Calculated properties

## F12Hg3Rb4 in R-3m
r2SCAN meta-GGA results
heat of formation: -2.09 eV atom⁻¹

## CeH6NaRh in F-43m
r2SCAN meta-GGA results
mean Bader effective charge QB of Na: 0.85 e
mean Bader effective charge QB of Ce: 1.79 e
mean Bader effective charge QB of Rh: -0.07 e
mean Bader effective charge QB of H: -0.43 e

## CuNi3 in C2/m
r2SCAN meta-GGA results
C11: 362 GPa
C12: 109 GPa
C13: 135 GPa
C22: 356 GPa
C23: 153 GPa
C33: 322 GPa

## AuRhS2 in C2/c
r2SCAN with spin–orbit coupling results
SOC-induced valence-band spin splitting: 0.00 meV
VB spin-splitting coefficient α: 0.00 eV Å
conduction-band spin splitting: 0.00 meV
conduction-band spin-splitting constant α: 0.00 eV Å

## Ni4Sc7Y3 in C2/m
r2SCAN meta-GGA results
Fermi-level DOS projected onto Y 4d orbitals (per eV per Y atom): 0.77
Fermi-level DOS projected onto Sc 3d orbitals (per eV per Sc atom): 0.77
Fermi-level DOS projected onto Ni 3d orbitals (per eV per Ni atom): 0.20

## Co7Ge4 in P-6m2
r2SCAN meta-GGA results
magnetic moment: 0.00 μB/atom

## La6SbTe5 in C2/m
r2SCAN+rVV10 results
bulk resistivity times mean free path along the axis where the product is largest: 18.1 ×10⁻¹⁶ Ω m²

## C3H10CdCl2O2S in Pna21
r2SCAN+rVV10 results
electric field gradient Vzz at Cd: 2.39 ×10²¹ V/m²
Cd quadrupolar asymmetry parameter ηQ: 0.73
electric field gradient Vzz at S: -20.9 ×10²¹ V/m²
S quadrupolar asymmetry parameter ηQ: 0.48
magnitude of e²qQ/h at the S site: 35.1 MHz
maximum sulfur nuclear quadrupole resonance (NQR) frequency: 18.2 MHz

## KS2Sb in P2/c
r2SCAN+rVV10 results
mean atomic volume: 28.4 Å³ per atom

## Fe4Ge2Y in P42/mnm
r2SCAN meta-GGA results
mean atomic volume: 15.2 Å³ per atom

## Bi2PdSn6 in P-62m
r2SCAN+rVV10 results
mean atomic volume: 27.1 Å³ per atom

## AlRhF6 in R-3
r2SCAN meta-GGA results
hull distance: 40 meV per atom
E_coh: 4.59 eV atom⁻¹
calculated density: 4.56 g cm⁻³